Simulation summary

Compound & Space group & Functional & Mean energy of a set of vacancies [eV] \\
\hline
CaGaGe & #194 & r2SCAN meta-GGA & 0.57 \\